{"compound": "Cr(CO)6 adsorbed on α-cristobalite SiO2(101) with 2.4 OSiMe3 and 2.4 OH per nm²", "system": "coverage 0.61 per nm², intact", "method": "HSE06-D3//r²SCAN+rVV10", "remark": "not checked against measurements; one of several forms of this termination", "adsorption energy, defined as E(adsorbate/surface) − E(surface) − E(free adsorbate) [eV]": -0.50}